1. LiY3Te4 in R-3m: r2SCAN+rVV10, from the optical spectrum plasma energy of the free electrons 2.92 eV
2. half-Heusler MgNiSb: r2SCAN, from the optical spectrum plasma energy of the free electrons 5.88 eV
3. Pr3Pd7As4 in C2/m: r2SCAN, from the optical spectrum plasma energy of the free electrons 2.60 eV
4. KSmB12 in Fm-3m: r2SCAN, from the optical spectrum plasma energy of the free electrons 1.88 eV
5. Ni4SiB in P2_1/m: r2SCAN, from the optical spectrum plasma energy of the free electrons 3.40 eV
6. MoCr5 in Cmmm: r2SCAN, from the optical spectrum plasma energy of the free electrons 3.43 eV
7. NbVCo in Amm2: r2SCAN, from the optical spectrum plasma energy of the free electrons 1.66 eV
8. YCoGa2 in Cmmm: r2SCAN, from the optical spectrum plasma energy of the free electrons 1.98 eV